DFT results

r2SCAN predicts that diffusion of the pair of substitutional Cl and a vacancy on Ni sites along the coincidence interface of NiAl(110) with Si-terminated 3C-SiC(111) (lattices matched 10:14 by surface cells, in-plane rotation 10.9°, SiC lattice strained to fit by 1.4% and -0.6%) (remark: this method missed its lab check; an idealized interface) has an E_seg relative to the same defect in bulk NiAl (negative = bound) of -2.78 eV.
PBEsol predicts that diffusion of the Al self-interstitial along the coincidence interface of NiAl(110) with N-terminated wurtzite AlN(000-1) (lattices matched 8:11 by surface cells, in-plane rotation 12.4°, AlN lattice strained to fit by 3.7% and -2.7%) (remark: the same calculation in r2SCAN missed its lab check; an idealized interface; the defect's lowest form includes an antisite, and might come apart) has an E_seg relative to the same defect in bulk NiAl (negative = bound) of -5.19 eV.